PET-OMat-S+D3(BJ) (machine-learned potential) gives gray As (biaxial ε∥ = -2.4%, (0001) plane) (remark: doubtful: it relaxed to a cell whose proportions differ from the given one's by over 8%) a strain energy of 9.084 meV atom⁻¹ and an average in-plane stress (tensile positive) of -2.884 GPa. MACE-MPA-0 (machine-learned potential) predicts that monoclinic HfMoZr₄N₆ in Pm (ε = +2.4% along [001], all other strain components zero) has a strain energy of 7.688 meV atom⁻¹ and a uniaxial stress σ (positive in tension) of 8.403 GPa. GGA-PBEsol gives trigonal LaAu₂CdGa₂ in P3̄m1 (under uniaxial strain of -1.5% in the [0001] direction) (remark: doubtful) a strain energy of 0.966 meV atom⁻¹. MACE-MPA-0+D3(BJ) (machine-learned potential) predicts that rhombohedral Mg₅SSeTe₃ in R3m (ε = +2.4% along [11̄00], all other strain components zero) has a strain energy of 3.745 meV atom⁻¹ and a uniaxial stress σ (positive in tension) of 1.672 GPa.